Computed values

Task: estimate the LDA result for a sheet of Cu2MnBr6 (+3% biaxial strain in its plane).
Answer: total magnetic moment per atom 0.33 μ_B/atom

Task: estimate the WC result for α-Fe.
Answer: total magnetic moment per atom 2.15 μ_B/atom
Measurements on it find a saturation moment per atom of 2.2 μB (bcc).